First-principles data

Formula  Space group  Case  Theory  Remark  Result
ordered Ta0.5Nb0.5Se4I0.5Cl0.5  P1  -  rev-vdW-DF2  -  formation energy -0.56 eV per atom
Ba7Sr4Ca  P-3m1  La substituting for Sr (site 1 of 2), 1 in 16  optB88-vdW  doubtful  net spin moment of the cell 0.001 μB; largest spin moment on one atom 0.001 μB